RbYBe2Br8 (R-3) by r2SCAN+rVV10 => calculated smallest direct gap 3.58 eV
CaCuAs2O7 (P21/c) by HSE06 => calculated smallest direct gap 4.43 eV